Computed values

Within DFT-PBEsol, PbSn [Pmma] is found to have a calculated band gap of 0.00 eV.

Within DFT-HSE06, In$_{3}$Al$_{2}$P$_{4}$As [R3m] (on the lattice of Ga3Al2P4As) is found to have a calculated band gap of 1.56 eV.

Within B3LYP, SnS [P3m1] (+0.75% biaxial strain in the (0001) plane) is found to have a calculated band gap of 1.22 eV. Experimentally, unstrained SnS (phase not stated) has a band gap of 1.1 eV (indirect, bulk).

ZnAl2O4 spinel [Fd-3m] was studied in HSE12s, where its calculated band gap equals 6.43 eV.

Within DD-RSH-CAM, VCoSi [F$\bar{4}$3m] (+2.4% biaxial strain in the (001) plane, other dimensions held) is found to have a calculated band gap of 1.16 eV.

LiYPdSn [F-43m] was studied in DFT-HSE06, where its calculated band gap equals 0.47 eV.

β-MoO$_{3}$ was studied in DFT-r2SCAN, where its calculated band gap equals 2.22 eV. Experiment gives MoO3 (Pnma) an optical gap of 3.05 eV.

double perovskite Sr$_{2}$AlTaO$_{6}$ [Fm$\bar{3}$m] (+3% biaxial strain in the (110) plane, other dimensions held) was studied in DFT-r2SCAN, where its calculated band gap equals 3.95 eV.

CaBi$_{2}$O$_{4}$ [C2/m] was studied in DFT (LDA), where its calculated band gap equals 2.57 eV.

Within DFT-HSE06, Ag$_{2}$Al [Cm] is found to have a calculated band gap of 0.00 eV.

Within DFT-r2SCAN, SrMgF4 [I41/a] is found to have a calculated band gap of 7.67 eV.

NaCaSb [F$\bar{4}$3m] (on the lattice of NaCaAs) was studied in r²SCAN50, where its calculated band gap equals 4.12 eV.

Al$_{2}$NP [Pmn2$_{1}$] was studied in DFT-HSE06, where its calculated band gap equals 1.07 eV.

Within DFT-HSE06, ZrZn5 [P2/m] is found to have a calculated band gap of 0.00 eV.

AlCu [Cmcm] (on the lattice of SnCu) was studied in DFT-HSE06, where its calculated band gap equals 0.00 eV. In the lab, unstrained AlCu (body-centered orthorhombic) shows a band gap of 0 eV (metallic, no gap).

Within r²SCANh, AgAlS$_{2}$ [P$\bar{4}$m2] (at 0.5 GPa) is found to have a calculated band gap of 2.78 eV. Measurements on AgAlS2 (chalcopyrite, I-42d) at ambient pressure find a band gap of 3.13 eV.

Within HISS+SOC, Ga5Al3N7P [P3m1] (remark: doubtful: the k-points may have missed a band edge, or a crossing of bands) is found to have a calculated band gap of 0.17 eV.

Within DFT-r2SCAN, BiTlF$_{6}$ [R$\bar{3}$] (+1.2% biaxial strain in the (10-10) plane) is found to have a calculated band gap of 2.96 eV.

Mg6AgSn [P4/mmm] (on the lattice of Mg6InSn) was studied in DFT-HSE06, where its calculated band gap equals 0.00 eV.

CuInSn [Ima2] was studied in DFT-PBEsol, where its calculated band gap equals 0.00 eV.

CaIr$_{2}$Ge$_{2}$ [Fmmm] was studied in DFT-HSE06, where its calculated band gap equals 0.00 eV.

Pb2Fe2OS2F2 [I4/mmm] (-1% biaxial strain in the (001) plane) was studied in DFT-HSE06 (remark: doubtful), where its calculated band gap equals 1.56 eV.

Within r²SCAN0+SOC, Ga$_{2}$Al$_{2}$B$_{3}$P$_{7}$ [I$\bar{4}$m2] is found to have a calculated band gap of 2.22 eV.

Within DFT-PBEsol, BaSrCdAs$_{2}$ [Cmc2$_{1}$] (on the lattice of BaSrMgAs2) is found to have a calculated band gap of 0.57 eV.